Computed values

[GGA-PBEsol] tetragonal ordered In0.4Al0.6P0.2As0.8 in #119: theoretical widest band gap in the vicinity of the Fermi level = 0.929 eV, theoretical energy gap between occupied and unoccupied states = 0.929 eV
[r2SCAN+D3(BJ)] triclinic SnAu2F8 in #2, isolated sheet, 2-layer (remark: doubtful): mh* (harmonic average over directions) = 5.751 m₀
[r²SCAN] tetragonal strontium hafnate in #140: cell length a = 5.733 Å, cell parameter along the c axis = 8.267 Å
[r²SCAN] MoP2 in P21: electronic DOS in a window of about ±0.4 eV centered on the Fermi energy = 0.164 states/eV per atom
[GGA-PBEsol] tetragonal Ag2GaBSe4 in #82, Hg(Ga) center, site fraction 1/4: energy of substitution = 1.56 eV
[r²SCAN] tetragonal Ta3Ru in #123: cell length a = 3.204 Å, cell parameter along the c axis = 6.568 Å, theoretical density = 15.86 g/cm³, ⟨dNN⟩ = 2.784 Å, mean interatomic distance between ruthenium and its 8 nearest neighbouring atoms = 2.770 Å
[GGA-PBEsol] tetragonal ordered CdSe0.5Te0.5 in #129, (100) surface, thickness t = 4.2 Å: IP = 4.66 eV
[HSE06+D3] orthorhombic MoSSe in #51, isolated sheet, 2-layer: theoretical lowest direct band-gap energy E_dir = 2.021 eV
[TM] monoclinic thallium carbonate (Tl2CO3) in #12, (001) surface, thickness t = 19.2 Å: E_vac − E_CBM = 2.78 eV
[r²SCAN] tetragonal gallium phosphide (GaP) in #136, (001) surface, thickness t = 5.8 Å: E_vac − E_CBM = 4.72 eV [lab value: GaP (cubic, F-43m): electron affinity 4 eV]
[HSE] FeNiGa2 in P4/mmm, Al substituting for Ga, 1 in 16 (remark: doubtful: it includes the strain energy of another functional's geometry): energy of substitution = -0.73 eV
[r2SCAN+D3(BJ)] triclinic NaAgCl6 in #2, S(Cl) center (3-fold site), site fraction 1/24: cell length a = 4.072 Å, lattice constant b = 6.745 Å, cell parameter along the c axis = 8.365 Å, average distance from the dopant site to its nearest neighbor = 2.282 Å, change in average atomic volume = 0.603 %
[HSE] tetragonal ZrTiSn in #139, (100) surface, thickness t = 4.0 Å (remark: doubtful): magnetic moment per atom = 0.49 Bohr magnetons per atom
[PET-MAD-S 1.6 (machine-learned potential)] hexagonal CaY2Cu6 in #191: heat of formation = -0.18 eV atom⁻¹
[r²SCAN] tetragonal Nb4Sn3 in #139, neutral V(Nb) center (10-fold site), 35-atom simulation cell: average outward breathing displacement of the defect's nearest neighbours = 0.002 Å, largest atomic shift in the host crystal = 0.166 Å
[HSE12] tetragonal Ca3Pd2Au in #123: theoretical band gap = 0.00 eV